## H adatom on bare RuO2(110)
RPBE results
remark: the same calculation in r2SCAN+rVV10 missed its lab check on barriers; the slab's magnetism may be an artefact
activation energy for surface diffusion by hopping, second-lowest-barrier direction: 2.256 eV